1. bilayer of α-In2Se3-type In2S3 (fourfold side up) on α-In2Se3-type In2S3 (fourfold side down) in AbBcA AcBbA stacking, compressed along the stacking direction at 8 GPa, stacking written bottom first, anions in caps: DFT-LDA (remark: not checked against measurements; a layer's own planes slip at some shifts, so it may keep its form only by symmetry) energy (enthalpy) relative to AbBcA BaCcB stacking 592.72 meV per unit cell, interlayer separation measured between the facing planes of atoms 3.003 angstrom